Simulation summary

* Ni3Si (space group Pm-3m), +2.4% biaxial strain in the (111) plane: DFT-PBEsol (remark: without LO-TO splitting) highest phonon wavenumber at q = 0 (without LO–TO splitting) 321 cm-1
* SnGeSe2 (space group Cm): rSCAN cell volume per atom 26 A^3/atom